Calculations on diffusive transport of fluorine along the Σ3[11̄0](111) symmetric tilt GB in iridium (fcc) with DFT (r2SCAN) (remark: this method missed its lab check) yield an E_m(F_Ir–V_Ir) along [11̄0] of 2.36 eV, an E_m(F_Ir–V_Ir) along [112̄] of 2.36 eV, an interstitial F E_m ∥ [11̄0] of 1.25 eV and an interstitial F E_m ∥ [112̄] of 1.25 eV.
With r²SCAN+rVV10, we obtain for the reaction PH3(g) → PH2* + H* (dissociative adsorption) at the two atoms of one dimer (bare Si and bare Si) on clean silicon (001) 2×1 surface with one carbon atom just beneath the site (2.36 nm² simulation cell) (remark: the adsorbed state is at another site) a ZPE(TS) − ZPE(adsorbed state) of -0.09 eV.
Calculations on bond scission in CHC* yielding C2* + H* on Si-terminated NbSi₂(101̄2) after adsorption of an additional 11.7 Si atoms nm⁻² (periodic surface cell of 1.53 square nanometres) with harmonic transition-state theory on rev-vdW-DF2 (remark: this method missed its lab check on clean surfaces' barriers; the surface itself rearranges; the layer rearranges into a lower form than its reference; the layer has a lower arrangement that the search missed; the barrier may be too high, as the path starts above the reactants' lowest state; a lower path, on which other bonds change too, may exist) yield a log₁₀(k_−1/s⁻¹), reverse step, per site with θ = 1 for each reacting adsorbate, T = 300 °C of -0.3.
Calculations on an O atom (bonded to 2 Ga and 1 Zn; 3.26 Å from the defect) at an O vacancy (charge +2; the missing O was bonded to 2 Ga and 1 Zn; nearest metals Ga at 1.9 Å, Ga at 2.0 Å, Zn at 2.0 Å, Zn at 3.2 Å and Ga at 3.3 Å) in gallium zinc oxide (amorphous, 2 Ga per 1 Zn) with DFT (r2SCAN) (remark: such values missed their lab check; a learned potential made the glass; includes a lasting rearrangement of the glass) yield a ¹⁷O quadrupolar coupling constant C_Q of 4.76 MHz and a η_Q of 0.30.
With optB88-vdW//rev-vdW-DF2, we obtain for cyclo[CCCH₂CHCCHCHCH]* + O* → cyclo[CCCHCHCCHCHCH]* + OH* on Rh(100) (remark: not checked against measurements) a ΔE_rxn (species adsorbed separately) of 0.07 eV.
With LAK ΔSCF on r²SCAN geometries, we obtain for an In atom (neighbours O at 2.14, 2.18, 2.18, 2.19 and 2.25 Å; H at 1.95 Å; nearest metal Zn at 3.06 Å; 1.95 Å from the defect) at an O vacancy holding one H (charge +1; as H on metal; the missing O was bonded to 3 In and 1 Zn; nearest metals In at 2.0 Å, In at 2.1 Å, Zn at 2.5 Å, In at 2.6 Å and Zn at 3.2 Å) in a-InGaZnO (In:Ga:Zn = 2:1:3) (remark: not checked against measurements; a learned potential made the glass; without the cell's charged background, about 0.2 eV higher per unit of positive charge) a ΔBE(In 3d) relative to the In mean in the defect-free film of 0.10 eV.
Calculations on Sb-doped 2H-WSe₂ (P63/mmc, 6.25% of Se sites substituted, 2.0×10²¹ cm⁻³) (layered crystal in bulk form, ordered neutral dopants, lattice vectors from the r2SCAN+rVV10-relaxed undoped crystal) with r²SCAN on r²SCAN+rVV10 geometries (remark: the same calculation in HSE06 missed its lab check) yield a rigid-band optical mass change on switching on spin-orbit coupling (undoped host at the same hole concentration) of 9 %.
With PBEsol on HSE06 geometries, we obtain for a Mg_Al-Cuᵢ pair in alpha-Al₂O₃ [R3̄c] (charge +1, spin 1/2, about C1 symmetry, nucleus: O with 3 Al at 1.87 to 2.08 Å, 1 Cu at 1.94 Å and 1 Mg at 2.08 Å, 1.94 Å from the atom with the most spin) (remark: the sign means little, as η is near 1) a quadrupolar coupling constant χ of oxygen-17 of -2.61 MHz.
With r²SCAN+rVV10, we obtain for the removal of one surface atom as RuCl4(g) on Cl-adsorbed RuAl(110) (θ = 12.0 Cl/nm², initially adsorbate-free surface) (in-plane supercell area: 1.00 nm2) (remark: not checked against measurements; a rebuilt layer, which a real surface needn't reach; an upper bound; r2SCAN+rVV10's magnetism here may be an artefact) a lowest removal energy found among the sites, with any ligands supplied by the surface of 7.40 eV.
Calculations on a Ge atom (in Cl3Ge; bonded to 3 Cl, and to O of the surface) of reacted GeCl4 (split into Cl3Ge (on O) and Cl (on Hf)) on HfO₂ (amorphous, 6.7 surface OH per nm²) (adsorbate coverage of 0.84 per nm²) with HSE06 ΔSCF on r²SCAN+rVV10 geometries (remark: not checked against measurements; one small patch, and a learned potential made the glass; a 3p hole stands in for the 3d one; other products may be lower) yield a shift in Ge 3d5/2 core ionisation energy relative to germanium attached to 4 Cl in GeCl₄ gas of -2.06 eV.
With r²SCAN on r²SCAN+rVV10 geometries, we obtain for a surface Ta atom (bonded to 5 N and H; 0.7 Å below the adsorbate-free surface's top heavy atom) beside intact adsorbed Ta(NMe2)5 on clean cubic TaN(100) in a distorted geometry (adsorbate coverage of 0.65 per nm²) (remark: the thin slab distorts; the surface is metastable, as it has a lower form; partly dissociated, with a bond stretched by over 18%) a Bader atomic charge q(Ta) in the electronic ground state of 1.76 e and an atoms-in-molecules (AIM) charge on Ta with the core vacancy present and its charge counted of 1.27 e.
With PBEsol on r²SCAN geometries, we obtain for Zr on Ru's site in amorphous Ru50Ta50 (mean over sites) (remark: not checked against measurements; a learned potential made the glass; some hops differ from the host atom's; only 1 site gave a value; sites were chosen for an easy hop of the host's atom) a binding energy of the solute–V_Ru pair at neighbouring sites (positive = bound) of 0.26 eV.